DFT results

ordered Si1.5Ge0.5C in P21
functional: optB86b-vdW
remark: doubtful: it includes the strain energy of another functional's geometry
energy of mixing from SiGe and SiC in the Cmc21 structure: -72.40 meV/atom